Calculated properties

Calculations on Mo3Si (space group Pm-3n, cubic) (0.2 at.% Si-rich) with PBEsol + dilute-defect thermodynamics (remark: the same calculation in r2SCAN missed its lab check on diffusion in compounds; a lower path may exist; the path's top is no true saddle, so the barrier is a little low) yield an apparent activation energy for interstitial-mediated diffusion at 300 °C, Si interstitial, formation plus migration of 5.54 eV.

With r²SCAN + dilute-defect thermodynamics, we obtain for IrSi (space group Pnma, orthorhombic) (0.2 at.% Ir-rich) (remark: this method missed its lab check on diffusion in compounds; the perfect crystal would probably distort at 0 K; a lower path may exist; the crystal distorts easily, so it may depend on the cell; may not be converged with the cell's size) an apparent activation energy of a-axis diffusion by the Si interstitial mechanism at 300 °C, including defect formation and migration of 5.28 eV.